Al7N8Sc (space group Cm), Mg in an interstitial position, an ordered alloy by DD-RSH-CAM (remark: a lower state may be missing; the carriers may be the host's own; this method missed its lab check on levels) → zero-phonon line energy E_ZPL for capture of a hole by the defect with charge +1 5.21 eV, dFC (hole capture, initial charge state +1) 1.17 eV, mean phonon energy of the q → q + 1 hole-capture transition with q = +1 74 meV, S (Huang–Rhys, lower bound) for h⁺ capture at q = +1 15.9, classical barrier height Eb for nonradiative h⁺ capture at q = +1 3.46 eV, free-to-bound emission peak (radiative hole capture, initial q = +1) 4.03 eV
monoclinic zirconium(IV) oxide (space group P21/c), Ge dopant on a Zr site by r2SCAN with HSE06 band edges → zero-phonon line energy E_ZPL for capture of a hole by the defect with charge -2 3.51 eV, dFC (hole capture, initial charge state -2) 0.93 eV, mean phonon energy of the q → q + 1 hole-capture transition with q = -2 66 meV, S (Huang–Rhys, lower bound) for h⁺ capture at q = -2 14.1, classical barrier height Eb for nonradiative h⁺ capture at q = -2 1.78 eV, 300 K emission peak width (FWHM) for capture of a VBM hole by the -2 charge state 0.63 eV
tetragonal lead(II) titanate, H dopant on an O site, on the 1b site with 1 Ti neighbours at a mean 1.76 Å by HSE (remark: this method missed its lab check on levels) → zero-phonon line energy E_ZPL for capture of a hole by the defect with charge 0 2.33 eV, dFC (hole capture, initial charge state 0) 0.95 eV, mean phonon energy of the q → q + 1 hole-capture transition with q = 0 93 meV, S (Huang–Rhys, lower bound) for h⁺ capture at q = 0 10.2, classical barrier height Eb for nonradiative h⁺ capture at q = 0 0.50 eV, free-to-bound emission peak (radiative hole capture, initial q = 0) 1.38 eV
Si (elemental silicon), substitutional N by HSE (remark: this method missed its lab check on levels) → ZPL (e⁻ capture at q = +1) 0.76 eV, relaxation energy for electron capture in charge state +1 0.28 eV, avg. phonon energy (e⁻ capture at q = +1) 21 meV, S (Huang–Rhys, lower bound) for e⁻ capture at q = +1 13.7, classical electron capture barrier for charge state +1 0.20 eV, vertical emission energy for radiative electron capture by the +1 state 0.48 eV
zinc-blende BP (space group F-43m), Co on B's site by r2SCAN with HSE06 band edges (remark: this method missed its lab check on levels) → ZPL (e⁻ capture at q = +1) 1.22 eV
3C-carborundum (space group F-43m), Co in an interstitial position by HSE (remark: a lower state may be missing; this method missed its lab check on levels) → zero-phonon line energy E_ZPL for capture of a hole by the defect with charge 0 1.52 eV, dFC (hole capture, initial charge state 0) 0.42 eV, mean phonon energy of the q → q + 1 hole-capture transition with q = 0 84 meV, S (Huang–Rhys, lower bound) for h⁺ capture at q = 0 5.0, classical barrier height Eb for nonradiative h⁺ capture at q = 0 0.73 eV, free-to-bound emission peak (radiative hole capture, initial q = 0) 1.10 eV
GeSi3 (space group P-4m2), Ta in an interstitial position, an ordered alloy by DD-RSH-CAM (remark: a lower state may be missing; this method missed its lab check on levels) → zero-phonon line energy E_ZPL for capture of a hole by the defect with charge 0 0.45 eV, dFC (hole capture, initial charge state 0) 0.08 eV, free-to-bound emission peak (radiative hole capture, initial q = 0) 0.37 eV, 300 K emission peak width (FWHM) for capture of a VBM hole by the 0 charge state 0.15 eV
HfZrO4 (hafnium zirconate) (space group Cmmm), Er dopant on a Hf site by r2SCAN with HSE06 band edges + a polaron self-interaction correction (remark: this method missed its lab check on levels) → ZPL (e⁻ capture at q = 0) 4.70 eV, relaxation energy for electron capture in charge state 0 1.24 eV, avg. phonon energy (e⁻ capture at q = 0) 50 meV, S (Huang–Rhys, lower bound) for e⁻ capture at q = 0 24.8, classical electron capture barrier for charge state 0 2.40 eV, 300 K emission peak width (FWHM) for capture of a CBM electron by the 0 charge state 0.68 eV
rutile tin(IV) oxide (space group P42/mnm), vanadium dopant on a Sn site by DD-RSH-CAM (remark: this method missed its lab check on levels) → ZPL (e⁻ capture at q = +1) 2.88 eV, relaxation energy for electron capture in charge state +1 0.98 eV, avg. phonon energy (e⁻ capture at q = +1) 82 meV, S (Huang–Rhys, lower bound) for e⁻ capture at q = +1 12.0, classical electron capture barrier for charge state +1 0.91 eV, vertical emission energy for radiative electron capture by the +1 state 1.89 eV
β-trisilicon tetranitride (space group P63/m), Au in an interstitial position by DD-RSH-CAM (remark: a lower state may be missing; a charge may not be stable; this method missed its lab check on levels) → zero-phonon line energy E_ZPL for capture of a hole by the defect with charge 0 4.15 eV, dFC (hole capture, initial charge state 0) 0.85 eV, mean phonon energy of the q → q + 1 hole-capture transition with q = 0 75 meV, S (Huang–Rhys, lower bound) for h⁺ capture at q = 0 11.3, classical barrier height Eb for nonradiative h⁺ capture at q = 0 3.21 eV, free-to-bound emission peak (radiative hole capture, initial q = 0) 3.30 eV
B3 aluminum monophosphide, Ta in an interstitial position by HSE (remark: a lower state may be missing; this method missed its lab check on levels) → zero-phonon line energy E_ZPL for capture of a hole by the defect with charge +1 1.31 eV, dFC (hole capture, initial charge state +1) 0.19 eV, mean phonon energy of the q → q + 1 hole-capture transition with q = +1 47 meV, S (Huang–Rhys, lower bound) for h⁺ capture at q = +1 4.0, classical barrier height Eb for nonradiative h⁺ capture at q = +1 1.68 eV, free-to-bound emission peak (radiative hole capture, initial q = +1) 1.12 eV
h-boron nitride (space group P63/mmc), W in an interstitial position by HSE (remark: a lower state may be missing; this method missed its lab check on levels) → zero-phonon line energy E_ZPL for capture of a hole by the defect with charge 0 2.79 eV, dFC (hole capture, initial charge state 0) 0.30 eV, mean phonon energy of the q → q + 1 hole-capture transition with q = 0 130 meV, S (Huang–Rhys, lower bound) for h⁺ capture at q = 0 2.3, classical barrier height Eb for nonradiative h⁺ capture at q = 0 5.16 eV, free-to-bound emission peak (radiative hole capture, initial q = 0) 2.49 eV
C-type yttrium sesquioxide, Pd in an interstitial position by r2SCAN with HSE06 band edges (remark: a lower state may be missing) → zero-phonon line energy E_ZPL for capture of a hole by the defect with charge 0 2.87 eV, dFC (hole capture, initial charge state 0) 1.74 eV, 300 K emission peak width (FWHM) for capture of a VBM hole by the 0 charge state 0.75 eV
2H-tungsten(IV) selenide, Au in an interstitial position by DD-RSH-CAM (remark: a lower state may be missing; a charge may not be stable; this method missed its lab check on levels) → zero-phonon line energy E_ZPL for capture of a hole by the defect with charge 0 1.10 eV, dFC (hole capture, initial charge state 0) 0.08 eV, free-to-bound emission peak (radiative hole capture, initial q = 0) 1.02 eV, 300 K emission peak width (FWHM) for capture of a VBM hole by the 0 charge state 0.15 eV
zinc-blende ZnSe (space group F-43m), interstitial Ti by DD-RSH-CAM (remark: a lower state may be missing; this method missed its lab check on levels) → zero-phonon line energy E_ZPL for capture of a hole by the defect with charge +1 2.10 eV, dFC (hole capture, initial charge state +1) 0.28 eV, mean phonon energy of the q → q + 1 hole-capture transition with q = +1 26 meV, S (Huang–Rhys, lower bound) for h⁺ capture at q = +1 10.6, classical barrier height Eb for nonradiative h⁺ capture at q = +1 3.01 eV, free-to-bound emission peak (radiative hole capture, initial q = +1) 1.83 eV
zircon-type hafnium(IV) silicate, B dopant on a Hf site by r2SCAN with HSE06 band edges + a polaron self-interaction correction (remark: this method missed its lab check on levels) → ZPL (e⁻ capture at q = 0) 5.35 eV, relaxation energy for electron capture in charge state 0 1.32 eV, avg. phonon energy (e⁻ capture at q = 0) 81 meV, S (Huang–Rhys, lower bound) for e⁻ capture at q = 0 16.3, classical electron capture barrier for charge state 0 3.09 eV, 300 K emission peak width (FWHM) for capture of a CBM electron by the 0 charge state 0.80 eV
rhombohedral aluminium trifluoride, Si dopant on a F site by DD-RSH-CAM (remark: a charge may not be stable) → zero-phonon line energy E_ZPL for capture of a hole by the defect with charge +2 8.31 eV, dFC (hole capture, initial charge state +2) 3.97 eV, mean phonon energy of the q → q + 1 hole-capture transition with q = +2 60 meV, S (Huang–Rhys, lower bound) for h⁺ capture at q = +2 66.6, classical barrier height Eb for nonradiative h⁺ capture at q = +2 1.18 eV, free-to-bound emission peak (radiative hole capture, initial q = +2) 4.34 eV
tetragonal barium metatitanate, Mo dopant on a Ba site by HSE (remark: the perfect host is probably unstable at 0 K) → zero-phonon line energy E_ZPL for capture of a hole by the defect with charge +3 1.76 eV, dFC (hole capture, initial charge state +3) 0.87 eV, mean phonon energy of the q → q + 1 hole-capture transition with q = +3 74 meV, S (Huang–Rhys, lower bound) for h⁺ capture at q = +3 11.7, classical barrier height Eb for nonradiative h⁺ capture at q = +3 0.23 eV, free-to-bound emission peak (radiative hole capture, initial q = +3) 0.89 eV
hexagonal lanthanum sesquioxide (space group P-3m1), Nb dopant on a La site by DD-RSH-CAM → zero-phonon line energy E_ZPL for capture of a hole by the defect with charge +1 4.50 eV, dFC (hole capture, initial charge state +1) 1.45 eV, mean phonon energy of the q → q + 1 hole-capture transition with q = +1 62 meV, S (Huang–Rhys, lower bound) for h⁺ capture at q = +1 23.5, classical barrier height Eb for nonradiative h⁺ capture at q = +1 1.61 eV, free-to-bound emission peak (radiative hole capture, initial q = +1) 3.05 eV
ferroelectric lithium metatantalate, Mo dopant on a Li site by r2SCAN with HSE06 band edges (remark: an unsure finite-size correction) → zero-phonon line energy E_ZPL for capture of a hole by the defect with charge +3 2.80 eV, dFC (hole capture, initial charge state +3) 1.10 eV, mean phonon energy of the q → q + 1 hole-capture transition with q = +3 70 meV, S (Huang–Rhys, lower bound) for h⁺ capture at q = +3 15.6, classical barrier height Eb for nonradiative h⁺ capture at q = +3 0.66 eV, 300 K emission peak width (FWHM) for capture of a VBM hole by the +3 charge state 0.70 eV
AsGeSe (space group Pnna), Fe in an interstitial position by r2SCAN+rVV10 with HSE06 band edges (remark: a lower state may be missing) → ZPL (e⁻ capture at q = +2) 1.53 eV, relaxation energy for electron capture in charge state +2 0.11 eV, avg. phonon energy (e⁻ capture at q = +2) 23 meV, S (Huang–Rhys, lower bound) for e⁻ capture at q = +2 4.9, classical electron capture barrier for charge state +2 4.51 eV, 300 K emission peak width (FWHM) for capture of a CBM electron by the +2 charge state 0.18 eV
m-hafnium(IV) oxide, W dopant on a Hf site by DD-RSH-CAM → ZPL (e⁻ capture at q = +2) 3.45 eV, relaxation energy for electron capture in charge state +2 0.99 eV, avg. phonon energy (e⁻ capture at q = +2) 88 meV, S (Huang–Rhys, lower bound) for e⁻ capture at q = +2 11.3, classical electron capture barrier for charge state +2 1.54 eV, vertical emission energy for radiative electron capture by the +2 state 2.46 eV
sinoite (disilicon dinitride oxide), Fe dopant on a Si site by HSE (remark: this method missed its lab check on levels) → zero-phonon line energy E_ZPL for capture of a hole by the defect with charge -2 4.65 eV, dFC (hole capture, initial charge state -2) 0.81 eV, mean phonon energy of the q → q + 1 hole-capture transition with q = -2 105 meV, S (Huang–Rhys, lower bound) for h⁺ capture at q = -2 7.7, classical barrier height Eb for nonradiative h⁺ capture at q = -2 4.56 eV, free-to-bound emission peak (radiative hole capture, initial q = -2) 3.84 eV
monoclinic diarsenic triselenide, Mo in an interstitial position by r2SCAN+rVV10 with HSE06 band edges (remark: a lower state may be missing) → ZPL (e⁻ capture at q = +1) 1.12 eV, relaxation energy for electron capture in charge state +1 0.19 eV, 300 K emission peak width (FWHM) for capture of a CBM electron by the +1 charge state 0.24 eV
beta-gallium sesquioxide, Au dopant on a Ga site, on the 4i site with 6 O neighbours at a mean 2.00 Å by DD-RSH-CAM → ZPL (e⁻ capture at q = +1) 2.88 eV, relaxation energy for electron capture in charge state +1 1.29 eV, avg. phonon energy (e⁻ capture at q = +1) 65 meV, S (Huang–Rhys, lower bound) for e⁻ capture at q = +1 19.8, classical electron capture barrier for charge state +1 0.49 eV, vertical emission energy for radiative electron capture by the +1 state 1.59 eV
Al7GaN8 (space group Cm), Cr dopant on a Ga site, an ordered alloy by r2SCAN with HSE06 band edges (remark: this method missed its lab check on levels) → zero-phonon line energy E_ZPL for capture of a hole by the defect with charge 0 2.83 eV, dFC (hole capture, initial charge state 0) 0.76 eV, mean phonon energy of the q → q + 1 hole-capture transition with q = 0 82 meV, S (Huang–Rhys, lower bound) for h⁺ capture at q = 0 9.2, classical barrier height Eb for nonradiative h⁺ capture at q = 0 1.42 eV, 300 K emission peak width (FWHM) for capture of a VBM hole by the 0 charge state 0.61 eV
α-aluminum(III) oxide, W in an interstitial position by DD-RSH-CAM (remark: a lower state may be missing; the guest may have taken a host atom's site; this method missed its lab check on levels) → ZPL (e⁻ capture at q = +4) 5.82 eV, relaxation energy for electron capture in charge state +4 1.36 eV, avg. phonon energy (e⁻ capture at q = +4) 98 meV, S (Huang–Rhys, lower bound) for e⁻ capture at q = +4 14.0, classical electron capture barrier for charge state +4 3.64 eV, vertical emission energy for radiative electron capture by the +4 state 4.46 eV
2H-molybdenum(IV) selenide, As dopant on a Mo site by DD-RSH-CAM (remark: this method missed its lab check on levels) → ZPL (e⁻ capture at q = 0) 0.78 eV, relaxation energy for electron capture in charge state 0 0.02 eV, vertical emission energy for radiative electron capture by the 0 state 0.76 eV, 300 K emission peak width (FWHM) for capture of a CBM electron by the 0 charge state 0.08 eV
zinc-blende InP (space group F-43m), interstitial Ti by DD-RSH-CAM (remark: a lower state may be missing; this method missed its lab check on levels) → ZPL (e⁻ capture at q = +3) 1.10 eV, relaxation energy for electron capture in charge state +3 0.21 eV, avg. phonon energy (e⁻ capture at q = +3) 35 meV, S (Huang–Rhys, lower bound) for e⁻ capture at q = +3 6.0, classical electron capture barrier for charge state +3 0.93 eV, vertical emission energy for radiative electron capture by the +3 state 0.89 eV
diamond (carbon), Mg in an interstitial position by r2SCAN with HSE06 band edges (remark: the carriers may be the host's own; a lower state may be missing; an unsure finite-size correction) → ZPL (e⁻ capture at q = +2) 3.04 eV, relaxation energy for electron capture in charge state +2 1.22 eV, avg. phonon energy (e⁻ capture at q = +2) 49 meV, S (Huang–Rhys, lower bound) for e⁻ capture at q = +2 25.2, classical electron capture barrier for charge state +2 0.67 eV, 300 K emission peak width (FWHM) for capture of a CBM electron by the +2 charge state 0.67 eV
Al7InN8 (space group Cm), Mo in an interstitial position, an ordered alloy by HSE (remark: a lower state may be missing; this method missed its lab check on levels) → zero-phonon line energy E_ZPL for capture of a hole by the defect with charge +1 2.67 eV, dFC (hole capture, initial charge state +1) 0.63 eV, mean phonon energy of the q → q + 1 hole-capture transition with q = +1 82 meV, S (Huang–Rhys, lower bound) for h⁺ capture at q = +1 7.7, classical barrier height Eb for nonradiative h⁺ capture at q = +1 1.65 eV, free-to-bound emission peak (radiative hole capture, initial q = +1) 2.04 eV
gamma-indium(II) selenide, N dopant on a Se site, on the 3a site with 3 In neighbours at a mean 2.65 Å by DD-RSH-CAM (remark: this method missed its lab check on levels) → ZPL (e⁻ capture at q = 0) 0.90 eV, relaxation energy for electron capture in charge state 0 0.29 eV, avg. phonon energy (e⁻ capture at q = 0) 22 meV, S (Huang–Rhys, lower bound) for e⁻ capture at q = 0 13.5, classical electron capture barrier for charge state 0 0.31 eV, vertical emission energy for radiative electron capture by the 0 state 0.61 eV